Relaxed structures from a DFT study of interstitial O near the interface of amorphous HfO2 on amorphous InGaZnO4

They can include metastable forms and reference structures, such as a clean host or a free molecule. Learned potentials proposed many of the starting structures, and made any amorphous part.

A periodic cell (Ga20Hf40In20O161Zn20, charge +1, net moment 1 μB), relaxed in r2SCAN:
261
Lattice="11 0 0 0 11 0 0 0 26.3517" pbc="T T T"
O 7.837 0.976 0.057
O 6.024 8.345 0.109
In 1.705 9.262 0.216
O 4.351 5.661 0.432
O 5.142 0.045 0.458
Ga 0.872 4.287 0.712
O 3.42 8.221 0.664
In 9.492 2.128 0.87
O 10.366 5.543 0.872
Zn 5.216 1.976 1.001
O 0.204 7.914 1.108
O 7.612 9.727 1.531
Zn 6.975 7.494 1.614
O 7.17 5.41 1.702
In 4.817 9.534 1.819
In 9.69 9.536 1.846
O 0.744 10.253 1.84
In 1.88 1.005 1.898
O 0.757 2.81 1.984
O 1.831 5.324 1.988
Zn 7.256 0.558 2.06
O 3.648 2.126 2.199
Ga 8.99 5.486 2.233
In 3.63 6.564 2.202
O 8.791 7.431 2.302
O 6.608 2.397 2.361
Ga 0.652 6.738 2.47
O 9.249 0.821 2.62
O 9.216 3.635 2.636
O 5.344 7.723 2.789
O 3.195 10.418 2.848
Zn 2.938 3.737 2.918
Zn 6.169 4.189 2.893
O 1.984 7.792 3.133
O 5.843 10.839 3.395
O 4.492 4.864 3.475
O 10.452 5.908 3.636
Ga 1.598 9.582 3.569
Zn 4.233 0.919 3.714
Zn 8.125 2.451 3.837
In 0.104 3.829 3.768
O 10.339 9.291 3.919
O 1.223 0.627 4.073
O 7.659 6.006 4.548
In 9.129 7.603 4.511
In 10.197 0.389 4.57
O 1.983 3.987 4.609
In 5.785 7.2 4.762
Ga 6.851 10.393 4.839
O 6.78 3.286 5.047
O 3.669 6.819 4.984
O 7.302 8.665 4.988
O 8.183 0.705 5.212
O 10.198 2.666 5.201
O 3.757 1.749 5.386
O 2.029 9.425 5.434
In 3.647 4.804 5.554
Ga 7.269 4.829 5.905
In 2.019 0.657 6.058
Zn 5.448 2.177 6.068
Ga 3 8.033 6.141
O 6.002 0.131 6.321
O 5.64 5.611 6.352
O 9.947 7.554 6.459
O 10.969 10.801 6.489
O 4.774 8.513 6.674
Zn 0.393 8.855 6.761
Ga 10.661 3.127 6.924
Ga 7.77 1.022 7.069
O 8.337 4.958 7.415
Ga 4.888 10.181 7.444
O 0.07 4.828 7.499
O 1.846 7.496 7.46
O 1.03 1.996 7.575
O 3.26 4.49 7.591
Ga 9.758 6.171 7.606
O 6.494 2.278 7.722
Zn 5.613 7.04 7.696
O 3.144 10.736 7.651
O 9.217 2.237 7.757
Zn 1.76 5.665 8.084
O 8.492 10.665 8.086
In 10.435 0.483 8.433
O 7.197 7.386 8.722
In 7.844 3.497 8.932
O 0.588 9.631 8.853
O 5.745 10.445 9.023
Zn 2.122 2.444 9.058
Ga 4.295 4.618 9.189
O 4.513 6.527 9.196
Ga 2.384 10.075 9.226
O 10.144 6.818 9.347
In 7.563 9.303 9.304
Zn 5.606 1.408 9.441
O 4.042 2.772 9.553
O 6.137 4.564 9.959
O 3.636 8.984 10.008
O 2.473 5.437 10.142
Ga 10.868 8.456 10.103
O 2.244 0.613 10.173
O 7.26 1.973 10.33
O 10.157 1.068 10.399
In 6.31 6.688 10.547
Ga 3.143 7.212 10.48
O 8.914 4.062 10.703
O 9.258 9.209 10.696
Ga 9.525 5.805 10.784
O 1.419 2.904 10.856
O 1.379 7.913 11.014
Ga 4.893 9.896 11.136
O 6.511 8.911 11.176
O 5.132 0.705 11.31
In 8.452 0.687 11.429
Zn 0.77 0.842 11.468
In 3.481 1.915 11.454
Ga 1.626 4.566 11.595
Zn 6.897 3.424 11.687
O 8.115 6.567 11.669
O 4.517 6.766 11.814
O 10.937 5.407 11.857
O 0.531 10.099 12.392
In 9.937 3.354 12.546
O 3.309 3.862 12.503
In 8.55 8.544 12.639
Ga 4.428 5.266 12.83
O 4.153 9.436 12.792
O 8.047 2.224 12.933
Ga 1.118 8.447 12.891
O 6.119 4.532 13.083
O 0.115 1.781 13.172
O 2.827 1.119 13.261
O 8.515 10.665 13.292
O 1.96 6.807 13.418
O 10.391 7.718 13.394
O 1.013 4.197 13.537
Zn 5.47 8.357 13.551
Zn 7.565 5.852 13.718
Zn 10.582 10.958 13.802
O 7.163 7.729 13.914
O 9.297 4.789 13.969
Hf 0.108 5.941 14.141
Hf 1.992 2.621 14.203
Zn 3.244 10.407 14.17
O 4.263 5.711 14.633
Hf 7.571 1.146 14.696
O 1.846 8.942 14.753
O 5.966 2.331 15.108
Hf 2.953 7.224 15.227
O 4.641 8.371 15.376
Hf 5.393 4.24 15.451
O 0.242 0.001 15.555
O 8.932 2.356 15.625
O 3.482 3.056 15.691
O 7.142 5.188 15.65
O 6.128 10.866 15.697
O 0.978 2.431 15.845
O 1.592 5.724 15.762
O 3.251 0.028 16
O 10.151 6.032 16.012
O 8.756 0.021 16.065
Hf 8.997 4.388 16.149
O 8.644 9.715 16.072
Hf 4.7 1.261 16.482
Hf 1.197 9.682 16.725
Hf 5.869 9.031 16.809
Hf 10.464 1.408 16.889
O 7.414 7.826 16.995
O 2.357 7.807 17.121
O 10.796 8.231 17.187
Hf 1.962 3.299 17.403
O 10.693 3.809 17.383
O 5.341 4.303 17.404
Hf 0.647 6.431 17.456
O 8.196 4.566 17.949
O 5.008 7.39 17.894
O 10.522 10.614 17.966
O 5.905 1.445 18.072
Hf 6.655 6.066 18.148
Hf 8.977 8.666 18.127
O 3.488 2.204 18.204
O 2.266 10.175 18.312
O 1.031 1.823 18.428
O 9.188 1.84 18.416
O 2.021 5.06 18.464
O 5.056 9.902 18.494
O 7.852 10.233 18.655
Hf 3.496 8.442 18.984
Hf 5.22 3.178 19.197
O 10.546 5.893 19.179
O 8.079 7.093 19.214
Hf 9.767 3.682 19.26
O 1.596 7.646 19.611
Hf 9.579 0.312 19.707
Hf 2.54 0.73 19.652
O 5.761 5.269 19.74
Hf 6.268 0.181 19.791
O 9.942 8.79 19.969
O 6.802 2.469 20.226
O 4.513 1.199 20.349
Hf 1.335 5.648 20.359
O 8.592 4.693 20.501
O 0.476 0.099 20.602
O 0.425 3.886 20.613
O 2.933 9.85 20.597
O 4.19 7.536 20.651
O 9.647 2.139 20.809
O 4.085 3.76 20.77
Hf 9.206 6.598 20.869
O 8.023 0.115 20.992
Hf 0.739 9.038 21.012
O 2.237 1.908 21.329
O 5.934 9.812 21.443
Hf 4.633 5.657 21.584
O 0.122 6.874 21.679
Hf 7.549 3.485 21.79
Hf 0.357 2.138 21.87
O 7.901 7.722 21.878
O 2.498 5.827 21.961
Hf 4.13 9.134 22.247
Hf 4.085 2.262 22.311
O 6.466 5.121 22.287
Hf 7.849 9.678 22.419
O 10.052 9.473 22.538
O 2.019 8.581 22.565
O 3.991 0.145 22.818
O 8.895 5.476 22.84
O 6.116 2.359 22.882
O 5.047 7.303 23.077
O 4.11 4.216 23.201
O 8.665 2.791 23.334
O 0.592 0.729 23.442
Hf 1.498 6.859 23.434
O 0.369 3.321 23.497
Hf 7.217 6.621 23.555
O 8.478 10.988 24.024
O 7.2 8.657 24.122
O 3.224 2.041 24.27
Hf 9.656 4.337 24.372
Hf 10.373 10.337 24.361
O 3.907 9.19 24.492
O 6.086 0.218 24.551
Hf 7.231 1.936 24.611
O 0.052 5.95 24.574
O 2.923 6.274 24.686
Hf 4.087 0.168 24.849
O 5.858 5.758 24.887
O 0.583 8.553 24.871
Hf 1.172 1.99 24.993
Hf 3.985 4.288 25.168
O 8.469 6.256 25.245
Hf 4.555 7.357 25.317
O 5.543 2.986 25.711
O 8.219 3.528 25.682
Hf 7.25 9.949 25.782
O 10.749 0.739 25.898
O 10.74 3.279 25.922
Hf 10.134 7.206 25.865
O 9.274 9.169 25.903
O 2.246 3.623 25.995
O 2.348 0.331 26.099
Zn 6.859 4.807 26.254

A periodic cell (Ga20Hf40In20O161Zn20, charge +2), relaxed in r2SCAN:
261
Lattice="11 0 0 0 11 0 0 0 26.3517" pbc="T T T"
O 7.868 1.022 0.098
O 6.066 8.392 0.113
In 1.726 9.308 0.235
O 4.403 5.711 0.44
O 5.192 0.093 0.472
Ga 0.877 4.349 0.712
O 3.446 8.264 0.674
In 9.54 2.171 0.9
O 10.378 5.599 0.894
Zn 5.225 2.042 0.996
O 0.208 7.967 1.127
Zn 7 7.528 1.606
O 7.611 9.778 1.564
O 7.189 5.432 1.707
In 4.83 9.572 1.82
In 1.886 1.051 1.902
In 9.712 9.571 1.862
O 0.761 10.297 1.859
Zn 7.256 0.605 2.044
O 0.76 2.857 1.989
O 1.862 5.383 1.97
O 3.662 2.162 2.193
In 3.657 6.608 2.228
O 6.645 2.42 2.35
Ga 9.008 5.518 2.25
O 8.789 7.47 2.307
Ga 0.669 6.777 2.475
O 9.243 0.84 2.645
O 9.226 3.662 2.655
O 5.379 7.765 2.786
Zn 2.938 3.784 2.878
Zn 6.226 4.208 2.942
O 3.216 10.464 2.851
O 1.999 7.837 3.132
O 4.52 4.868 3.449
O 5.876 10.896 3.381
O 10.465 5.946 3.64
Ga 1.625 9.625 3.579
Zn 4.244 0.961 3.713
In 0.104 3.849 3.799
Zn 8.171 2.456 3.885
O 10.332 9.297 3.931
O 1.211 0.644 4.094
O 7.691 6.005 4.543
In 10.19 0.371 4.61
O 1.995 4.028 4.575
In 9.146 7.613 4.55
In 5.814 7.212 4.758
Ga 6.843 10.405 4.848
O 3.696 6.826 4.927
O 6.772 3.309 5.023
O 7.311 8.681 4.989
O 8.17 0.709 5.238
O 10.183 2.662 5.215
O 3.744 1.767 5.381
O 2.066 9.452 5.431
In 3.685 4.803 5.514
Ga 7.288 4.835 5.912
In 2.016 0.66 6.073
Zn 5.422 2.196 6.085
Ga 3.003 8.022 6.092
O 5.96 0.115 6.324
O 5.658 5.631 6.315
O 9.916 7.53 6.518
O 10.968 10.736 6.513
O 4.76 8.496 6.691
Zn 0.389 8.797 6.813
Ga 10.62 3.095 6.96
Ga 7.716 1.008 7.092
O 8.327 4.928 7.441
O 1.852 7.451 7.401
O 3.3 4.446 7.524
O 0.04 4.803 7.496
Ga 4.848 10.167 7.457
O 0.988 1.95 7.598
O 6.457 2.277 7.718
Ga 9.737 6.154 7.684
Zn 5.578 7.006 7.7
O 3.111 10.752 7.687
O 9.184 2.192 7.781
Zn 1.761 5.591 7.992
O 8.428 10.621 8.074
In 10.376 0.405 8.429
O 7.192 7.311 8.71
O 0.515 9.534 8.912
In 7.822 3.472 8.955
O 5.706 10.422 9.047
Zn 2.033 2.247 9.151
Ga 4.224 4.492 9.189
O 4.522 6.407 9.195
Ga 2.311 9.994 9.199
In 7.51 9.237 9.269
O 10.178 6.77 9.435
Zn 5.494 1.383 9.485
O 3.933 2.66 9.577
O 3.607 8.872 9.854
O 6.1 4.467 9.977
O 2.405 5.341 9.997
O 2.172 0.457 10.269
O 7.153 1.971 10.309
Ga 10.835 8.415 10.262
O 10.104 0.94 10.401
Ga 3.138 7.089 10.367
In 6.312 6.54 10.523
O 9.002 4.007 10.691
O 9.16 9.155 10.718
O 1.3 2.744 10.932
Ga 9.617 5.736 10.879
O 1.457 7.839 11.024
Ga 4.744 9.816 11.04
O 6.301 8.731 11.102
O 4.982 0.589 11.35
In 8.351 0.697 11.386
Zn 0.66 0.598 11.526
Ga 1.683 4.427 11.512
In 3.368 1.841 11.599
Zn 6.856 3.378 11.716
O 8.142 6.503 11.673
O 4.483 6.697 11.822
O 0.083 5.325 11.928
O 3.394 3.923 12.172
In 9.963 3.202 12.523
In 8.065 8.606 12.503
O 0.529 9.855 12.48
O 3.687 9.233 12.65
Ga 1.75 8.489 12.825
O 8.033 2.225 12.893
Ga 4.421 5.197 12.887
O 7.603 10.614 12.947
O 6.154 4.519 13.11
O 10.815 1.406 13.186
O 10.478 7.483 13.236
Zn 5.148 8.055 13.328
O 2.745 0.998 13.389
O 2.096 6.712 13.506
O 1.063 3.812 13.597
Zn 7.739 5.808 13.684
O 6.89 7.552 13.805
O 9.418 4.665 13.955
O 9.739 8.404 13.953
Zn 10.475 10.452 13.96
Hf 0.36 5.662 14.161
Zn 3.351 10.325 14.279
Hf 1.447 2.032 14.496
Hf 7.398 0.98 14.575
O 4.302 5.561 14.717
O 1.878 8.834 14.822
O 5.655 2.275 15.03
O 4.636 8.35 15.226
O 9.024 10.909 15.198
Hf 5.696 4.247 15.381
Hf 3.021 7.125 15.389
O 0.687 0.252 15.505
O 7.37 5.217 15.63
O 8.432 2.371 15.709
O 6.119 10.859 15.74
O 2.874 2.62 15.845
O 0.101 2.741 15.939
O 1.698 5.581 15.856
O 10.261 6.02 15.864
O 3.409 10.751 16.139
Hf 9.194 4.273 16.163
Hf 9.975 1.139 16.521
Hf 4.552 1.311 16.533
Hf 5.816 9.061 16.744
Hf 1.261 9.695 16.77
O 7.486 8.06 16.922
O 2.358 7.825 17.2
O 10.779 8.23 17.172
O 5.402 4.253 17.312
Hf 1.767 3.348 17.484
Hf 0.583 6.382 17.465
O 10.872 4.332 17.626
O 5.026 7.38 17.791
O 10.462 10.594 17.789
O 8.306 4.644 17.924
O 5.859 1.464 18.053
Hf 6.73 6.112 18.126
Hf 9.014 8.742 18.155
O 9.338 1.98 18.27
O 3.478 2.285 18.264
O 2.23 10.244 18.376
O 5.129 9.878 18.538
O 2.096 5.134 18.569
O 7.964 10.414 18.555
O 1.035 1.986 18.681
Hf 3.536 8.494 19.027
Hf 5.222 3.216 19.157
O 8.087 7.18 19.199
Hf 9.815 3.781 19.289
O 10.578 6.113 19.316
Hf 9.657 0.435 19.622
Hf 2.554 0.844 19.686
O 5.815 5.302 19.672
O 1.663 7.764 19.725
Hf 6.307 0.235 19.756
O 9.966 8.907 19.983
O 6.839 2.506 20.177
O 4.556 1.265 20.377
Hf 1.377 5.756 20.393
O 8.613 4.779 20.519
O 0.493 0.164 20.609
O 3.002 9.921 20.624
O 0.406 4.026 20.724
O 4.28 7.588 20.651
O 9.666 2.211 20.753
O 4.157 3.824 20.784
O 8.11 0.16 20.921
Hf 9.251 6.684 20.907
Hf 0.779 9.119 21.051
O 2.261 1.985 21.393
O 5.983 9.915 21.457
Hf 4.671 5.708 21.577
Hf 7.554 3.53 21.742
O 0.149 7.005 21.764
Hf 0.365 2.231 21.866
O 7.902 7.815 21.867
O 2.552 5.928 21.995
Hf 4.12 2.324 22.313
O 6.508 5.192 22.276
Hf 4.177 9.221 22.256
Hf 7.904 9.771 22.394
O 2.072 8.68 22.612
O 10.064 9.546 22.582
O 4.024 0.218 22.844
O 6.161 2.418 22.89
O 8.945 5.613 22.858
O 5.088 7.367 23.1
O 4.148 4.278 23.201
O 8.711 2.876 23.277
O 0.597 0.807 23.457
O 0.399 3.389 23.519
Hf 1.523 6.953 23.456
Hf 7.245 6.711 23.552
O 8.501 0.104 24.037
O 7.25 8.75 24.118
O 3.263 2.12 24.299
Hf 9.687 4.408 24.354
Hf 10.396 10.414 24.383
O 3.961 9.258 24.515
O 6.111 0.3 24.575
Hf 7.294 1.991 24.581
O 0.084 6.014 24.609
O 2.949 6.327 24.717
Hf 4.111 0.238 24.869
O 5.876 5.813 24.885
O 0.596 8.624 24.894
Hf 1.193 2.063 24.999
Hf 3.998 4.331 25.16
O 8.472 6.333 25.266
Hf 4.573 7.413 25.311
O 8.234 3.585 25.638
O 5.573 3.062 25.73
Hf 7.262 10.009 25.773
O 10.783 0.811 25.933
O 10.745 3.346 25.928
Hf 10.143 7.263 25.877
O 9.287 9.249 25.937
O 2.261 3.684 26.01
O 2.375 0.376 26.114
Zn 6.855 4.834 26.257

A periodic cell (Ga20Hf40In20O161Zn20, charge +1, net moment 1 μB), relaxed in r2SCAN:
261
Lattice="11 0 0 0 11 0 0 0 26.3517" pbc="T T T"
O 7.874 1.018 0.103
O 6.082 8.397 0.122
In 1.732 9.312 0.232
O 4.396 5.718 0.438
O 5.202 0.099 0.465
Ga 0.888 4.356 0.71
O 3.455 8.274 0.669
In 9.551 2.185 0.896
O 10.383 5.606 0.895
Zn 5.226 2.05 0.985
O 0.214 7.973 1.126
Zn 6.982 7.48 1.605
O 7.619 9.812 1.567
O 7.194 5.421 1.714
In 4.848 9.576 1.808
In 1.89 1.066 1.893
In 9.723 9.57 1.867
O 0.774 10.302 1.864
Zn 7.264 0.63 2.036
O 0.753 2.859 1.978
O 1.857 5.385 1.981
O 3.666 2.183 2.182
In 3.665 6.607 2.212
O 6.653 2.428 2.333
Ga 9.015 5.535 2.255
O 8.781 7.489 2.295
Ga 0.678 6.793 2.481
O 9.248 0.856 2.649
O 9.238 3.679 2.655
O 5.379 7.773 2.79
O 3.239 10.495 2.819
Zn 2.96 3.797 2.895
Zn 6.245 4.207 2.981
O 2.015 7.852 3.125
O 5.901 10.919 3.369
O 4.531 4.887 3.463
O 10.467 5.969 3.642
Ga 1.674 9.647 3.571
Zn 4.26 0.98 3.701
In 0.117 3.863 3.793
Zn 8.221 2.465 3.906
O 10.322 9.306 3.934
O 1.22 0.672 4.089
O 7.696 6.028 4.547
In 10.215 0.365 4.629
O 2.001 4.047 4.577
In 9.153 7.626 4.575
In 5.812 7.232 4.77
Ga 6.863 10.427 4.845
O 3.695 6.852 4.944
O 6.794 3.337 4.998
O 7.314 8.7 4.98
O 8.197 0.724 5.239
O 10.187 2.698 5.22
O 3.764 1.799 5.364
O 2.18 9.528 5.388
In 3.679 4.835 5.532
Ga 7.302 4.855 5.92
In 2.046 0.672 6.073
Zn 5.442 2.215 6.075
Ga 3.015 8.07 6.098
O 5.971 0.14 6.306
O 5.667 5.642 6.318
O 0.016 10.722 6.53
O 9.897 7.551 6.551
O 4.786 8.509 6.698
Zn 0.356 8.799 6.949
Ga 10.627 3.154 6.968
Ga 7.737 1.024 7.102
O 8.339 4.939 7.444
O 1.85 7.511 7.395
O 3.285 4.512 7.537
O 0.027 4.855 7.549
Ga 4.879 10.184 7.46
O 1 1.99 7.574
O 6.48 2.305 7.699
Zn 5.604 7.019 7.712
O 3.143 10.773 7.693
O 9.201 2.217 7.772
Ga 9.703 6.216 7.774
Zn 1.747 5.659 8.039
O 8.469 10.626 8.046
In 10.403 0.451 8.432
O 7.243 7.3 8.691
In 7.843 3.494 8.967
O 0.544 9.596 8.984
O 5.763 10.454 9.024
Zn 2.045 2.304 9.133
Ga 4.222 4.542 9.204
O 4.548 6.453 9.212
Ga 2.358 10.038 9.226
In 7.542 9.237 9.251
Zn 5.512 1.415 9.473
O 10.176 6.881 9.485
O 3.946 2.702 9.559
O 3.636 8.919 9.9
O 6.109 4.485 9.993
O 2.449 5.365 10.009
O 2.187 0.526 10.249
O 7.191 1.973 10.291
O 10.098 1.013 10.39
Ga 3.182 7.133 10.431
In 6.346 6.558 10.535
Ga 10.888 8.668 10.498
O 9.015 4.059 10.68
O 9.102 9.275 10.749
O 1.293 2.789 10.91
Ga 9.654 5.794 10.881
O 1.485 7.767 11.056
O 6.352 8.726 11.062
Ga 4.817 9.843 11.094
O 5.006 0.648 11.311
In 8.354 0.65 11.377
Zn 0.673 0.663 11.503
Ga 1.696 4.458 11.509
In 3.376 1.866 11.585
Zn 6.851 3.358 11.715
O 8.167 6.521 11.702
O 4.516 6.689 11.842
O 0.083 5.299 11.947
O 3.383 3.923 12.201
O 0.423 9.782 12.196
In 9.949 3.184 12.479
In 8.075 8.595 12.557
O 3.914 9.302 12.679
O 8.017 2.198 12.883
Ga 4.431 5.194 12.899
Ga 1.417 8.3 12.89
O 7.521 10.605 12.935
O 6.157 4.489 13.133
O 10.761 1.359 13.155
O 2.649 0.97 13.315
O 10.601 7.487 13.262
Zn 5.192 8.08 13.382
O 2.103 6.583 13.502
O 1.014 3.749 13.615
Zn 7.748 5.796 13.702
O 6.895 7.523 13.847
Zn 10.41 10.411 13.887
O 9.394 4.618 13.962
O 9.753 8.457 13.958
Hf 0.319 5.597 14.173
Zn 3.309 10.299 14.196
Hf 1.386 1.973 14.489
Hf 7.328 0.952 14.553
O 4.299 5.507 14.743
O 1.841 8.79 14.726
O 5.579 2.234 15.033
O 8.91 10.883 15.199
Hf 3 7.065 15.345
O 4.613 8.273 15.293
O 0.59 0.185 15.444
Hf 5.703 4.206 15.384
O 8.35 2.357 15.707
O 7.361 5.2 15.666
O 6.03 10.818 15.731
O 2.812 2.553 15.843
O 0.032 2.683 15.942
O 1.678 5.531 15.869
O 10.236 5.979 15.88
O 3.281 10.729 16.069
Hf 9.173 4.223 16.171
Hf 9.89 1.082 16.49
Hf 4.497 1.241 16.52
Hf 5.82 9.01 16.746
Hf 1.257 9.684 16.732
O 7.488 8.002 16.924
O 2.346 7.808 17.155
O 10.774 8.205 17.158
O 5.389 4.243 17.317
Hf 1.74 3.316 17.478
Hf 0.574 6.359 17.456
O 10.863 4.299 17.629
O 5.042 7.363 17.849
O 10.453 10.571 17.768
O 8.301 4.59 17.946
O 5.834 1.445 18.031
Hf 6.736 6.074 18.118
Hf 9.013 8.707 18.141
O 9.314 1.936 18.264
O 3.454 2.253 18.255
O 2.207 10.231 18.357
O 5.091 9.882 18.503
O 7.945 10.374 18.528
O 2.092 5.102 18.567
O 1.013 1.984 18.716
Hf 3.531 8.47 19.008
Hf 5.204 3.19 19.14
O 8.1 7.144 19.198
Hf 9.811 3.731 19.283
O 10.581 6.097 19.314
Hf 9.666 0.392 19.609
Hf 6.299 0.224 19.728
Hf 2.542 0.821 19.681
O 5.825 5.268 19.677
O 1.663 7.74 19.705
O 9.97 8.922 19.966
O 6.826 2.476 20.16
O 4.546 1.247 20.366
Hf 1.375 5.73 20.38
O 8.631 4.743 20.532
O 0.502 0.142 20.608
O 4.271 7.573 20.644
O 2.994 9.898 20.609
O 9.671 2.168 20.746
O 0.397 4.01 20.732
O 4.152 3.808 20.782
O 8.104 0.135 20.895
Hf 9.25 6.655 20.908
Hf 0.789 9.097 21.033
O 2.26 1.968 21.391
O 5.978 9.902 21.437
Hf 4.674 5.696 21.571
Hf 7.528 3.515 21.722
O 0.151 7.004 21.753
Hf 0.364 2.212 21.856
O 7.905 7.811 21.853
O 2.548 5.912 21.987
Hf 4.182 9.204 22.244
Hf 4.113 2.314 22.309
O 6.514 5.185 22.268
Hf 7.902 9.761 22.381
O 2.074 8.67 22.607
O 10.056 9.543 22.581
O 4.024 0.204 22.836
O 6.154 2.401 22.882
O 8.956 5.628 22.861
O 5.092 7.366 23.087
O 4.154 4.272 23.204
O 8.694 2.888 23.262
Hf 1.529 6.943 23.445
O 0.598 0.799 23.456
O 0.39 3.378 23.51
Hf 7.247 6.704 23.548
O 8.501 0.108 24.035
O 7.254 8.745 24.113
O 3.255 2.106 24.289
Hf 9.69 4.406 24.343
Hf 10.396 10.41 24.378
O 3.97 9.251 24.512
O 6.115 0.295 24.563
Hf 7.289 1.989 24.57
O 0.093 6.012 24.608
O 2.961 6.331 24.703
Hf 4.114 0.229 24.858
O 5.898 5.817 24.885
O 0.597 8.627 24.894
Hf 1.197 2.065 24.992
Hf 4.01 4.345 25.167
O 8.482 6.324 25.268
Hf 4.587 7.405 25.312
O 8.251 3.566 25.64
O 5.58 3.056 25.713
Hf 7.264 10.011 25.765
O 10.783 0.817 25.93
O 10.757 3.359 25.92
Hf 10.147 7.261 25.876
O 9.287 9.249 25.94
O 2.271 3.686 26.006
O 2.378 0.376 26.109
Zn 6.876 4.828 26.251
